{"compound": "C7H5BrS2", "space_group": "P21, #4", "method": "r²SCAN+D3(BJ)", "density [g/cm³]": 1.938, "mean distance to the nearest neighbour [Å]": 1.290, "lattice constant a [Å]": 3.950, "lattice constant b [Å]": 7.592, "lattice constant c [Å]": 13.33, "β of the conventional cell [°]": 91.69}